According to optB88-vdW//r2SCAN+rVV10, an inhibitor layer of butanoic acid (bound by nPrCOOH → C4H7O2* + ½ H2) on TiN(100) (clean surface) (in-plane cell area 1.78 nm²) (remark: r2SCAN+rVV10 missed its lab check on layers' densities and losses; its electronic state is in doubt) has a coverage at saturation, defined by site exhaustion or by further molecules gaining over 1.6 eV less than the first of 5.6 molecules per nm². At the optB88-vdW//r2SCAN+rVV10 level, an inhibitor layer of (dimethylamino)trimethylsilane (bound by SiMe3(NMe2) → SiC3H9* + C2H6N*) on Ru(0001)-(2×2)-O (0.25 ML, hcp sites) (in-plane cell area 1.76 nm²) (remark: r2SCAN+rVV10 missed its lab check on layers' densities and losses) shows a coverage at saturation, defined by site exhaustion or by further molecules gaining over 0.7 eV less than the first of 1.1 molecules per nm². According to ωB97M-V//r2SCAN+rVV10, an inhibitor layer of (tert-butyl)(dimethylamino)dimethylsilane (bound by SiMe2(tBu)(NMe2) + H* → SiC6H15* + C2H7N) on amorphous SiO₂ surface bearing 4.1 OH groups per nm² (in-plane cell area 1.45 nm²) (remark: r2SCAN+rVV10 missed its lab check on layers' densities and losses; one patch of a glass that a learned potential made; the slab has a lower form) has a coverage at saturation, defined by site exhaustion or by further molecules gaining over 0.6 eV less than the first of 2.1 molecules per nm². At the HSE06-D3(BJ)//r2SCAN+rVV10 level, an inhibitor layer of N,N-dimethylaniline (bound by PhNMe2 → PhNMe2*) on amorphous Al₂O₃ surface bearing 7.2 OH groups per nm² (in-plane cell area 1.11 nm²) (remark: r2SCAN+rVV10 missed its lab check on layers' densities and losses; another form might fill its gaps; one patch of a glass that a learned potential made; the slab has a lower form; this layer may not form) shows a coverage at saturation, defined by site exhaustion or by further molecules gaining over 0.5 eV less than the first of 0.9 molecules per nm².